{"formula": "gas-phase ion-pair formation e⁻ + n-C4F9 → 1-C4F8⁺ + F⁻ + e⁻", "case": "parent molecule: nonafluorobutyl radical", "xc": "B2GP-PLYP-D3(BJ)//ωB97X-D3(BJ)", "remark": "not checked against measurements", "0 K thermochemical threshold energy [eV]": 9.37}
{"formula": "HfO2 in space group Pca2₁ (No. 29)", "case": "polar-phase (111) in-plane lattice, ε_∥ = -1%, this phase in its lowest-energy epitaxial orientation", "xc": "DFT (LDA)", "remark": "not checked against measurements", "pseudocubic short-axis length [Å]": 4.959, "intermediate pseudocubic lattice parameter [Å]": 4.981, "largest pseudocubic lattice parameter [Å]": 5.159}
{"formula": "the reaction MoO(OH)F2* + H* → MoOF2* + H2O* on Mo(110)", "xc": "rev-vdW-DF2", "remark": "this method puts whole depositions too far uphill", "surface reaction energy ΔE, each adsorbate in its own cell [eV]": 1.17}
{"formula": "amorphous phase of In-Ga-Zn-O with 2:1:1 cation stoichiometry", "case": "O atom (bonded to 2 In and 2 Zn; 3.18 Å from the defect) at an O vacancy (charge 0; the missing O was bonded to 2 In and 2 Zn; nearest metals Zn at 1.6 Å, In at 1.9 Å, In at 2.2 Å, Zn at 2.4 Å and In at 3.5 Å)", "xc": "DFT (r2SCAN)", "remark": "not checked against measurements; a learned potential made the glass; with the core hole its sign may differ", "initial-state O 1s core-level binding energy shift relative to the O average in the defect-free film [eV]": 0.37, "initial-state O 1s core-level shift (CLS) from the same atom's binding energy in the pristine structure [eV]": 0.15}
{"formula": "F-43m 3C-SiC with Ga impurities filling 6.25% of the Si sites (N_Ga = 3.0×10²¹ cm⁻³)", "case": "periodically repeated neutral dopants, lattice constants fixed at the undoped r2SCAN values, no SOC", "xc": "LAK on r²SCAN geometries", "remark": "not checked against measurements", "energy difference between the valence band edge and the Fermi level (E_v − E_F) [eV]": 0.208, "distance of the Fermi level below the bottom of the conduction band [eV]": 2.324}
{"formula": "a-InGaZnO4 slab with a surface OH concentration of 6.9 per nm²", "case": "reaction O-H* + AlMe2(OiPr) → O-AlMe(OiPr)* + CH4 (first ligand exchange), cell area 1.16 nm²", "xc": "rev-vdW-DF2//r²SCAN+rVV10", "remark": "r2SCAN+rVV10 missed its lab check on barriers; one patch of a glass that a learned potential made; the saddle covers only part of the step", "energy barrier relative to the adsorbed reactants [eV]": 0.74, "TS energy relative to isolated reactants [eV]": -1.92, "E(TS) − E(adsorbed products) [eV]": 1.73}
{"formula": "gas-phase dissociative electron attachment e⁻ + LaCp → La + Cp⁻", "xc": "PBE0-D3(BJ)//ωB97X-D3(BJ)", "remark": "not checked against measurements; a ground state's spin is unsure; an atom's spin-orbit lowering may be too small", "0 K thermochemical threshold energy [eV]": 2.36}
{"formula": "gaseous CH2NHMe", "case": "name: methylaminomethyl radical", "xc": "PBE0-D3(BJ)//ωB97X-D3(BJ)", "remark": "this method's mean absolute error is over its lab check's limit; more diffuse functions might bind the anion more; the ion is at best metastable", "EA_adiab [eV]": -0.65}
{"formula": "methylated a-SiO2 representing SiOCH, with surface densities of 2.8 nm⁻² for Si-CH3 and 1.4 nm⁻² for OH", "case": "reaction O-[C6H15Si]* + Ru(EtCp)2 → O-Ru(EtCp)* + [C6H15Si]EtCp (Ru(EtCp)2 = bis(ethylcyclopentadienyl)ruthenium) at a full inhibitor layer of (tert-butyl)(dimethylamino)dimethylsilane (bound by SiMe2(tBu)(NMe2) + H* → SiC6H15* + C2H7N; 0.7 per nm²), A = 1.45 nm², P = 10 Pa", "xc": "transition-state theory on optB88-vdW//r²SCAN+rVV10", "remark": "not checked against measurements; a structure isn't fully relaxed; from a constrained structure, not a true saddle; one patch of a glass that a learned potential made; the slab may have a lower form; with estimated vibrations", "common logarithm of the forward reaction rate coefficient (per second, from the adsorbed state) at 250 °C": -19.7}
{"formula": "magnesium and silicon co-doped AlN, rocksalt phase, at 8.33% and 8.33% of the cation sites, respectively", "case": "σ = 0, single SQS configuration, Al40Mg4Si4N48", "xc": "DFT (r2SCAN)", "remark": "the same calculation in r2SCAN+rVV10 missed its lab check", "energy relative to the wurtzite phase [meV per formula unit]": 334.1}
{"formula": "Al(CH3CH(CH2)CH3)2(2,4-pentanedionate) adsorbed on a (110)-oriented IrAl substrate with a mixed Al/Ir terminating layer", "case": "acac: acetylacetonate", "xc": "r²SCAN+rVV10//rev-vdW-DF2", "remark": "the same calculation in rev-vdW-DF2 missed its lab check", "adsorption energy E_ads (negative = bound) [eV]": -2.28, "formation energy (reference phases: Al(s), CH4(g), H2O(g), H2(g)) [eV]": 7.48}
{"formula": "polar Pca2₁ ZrO2 containing Mn on 6.25% of cation sites together with compensating O-site vacancies on 3.12% of O sites", "case": "σ = 0, single SQS configuration, Zr30Mn2O62", "xc": "DFT (r2SCAN)", "remark": "not checked against measurements", "mean high-frequency relative permittivity": 4.98}